First-principles data

NaTl-type LiIn was studied in PBE+D3(BJ) (remark: doubtful: it includes the strain energy of another functional's geometry), where its energy of formation equals -0.31 eV/atom. CoFe (R3̄m) was studied in MACE-MPA-0 (machine-learned potential), where its energy of formation equals 0.05 eV/atom. TiSSe (P2/m) was studied in r²SCAN+D3(BJ), where its energy of formation equals -1.44 eV/atom. Ga₃Al₂N₃Sb₂ (R3m) was studied in PBEsol, where its energy of formation equals -0.34 eV/atom.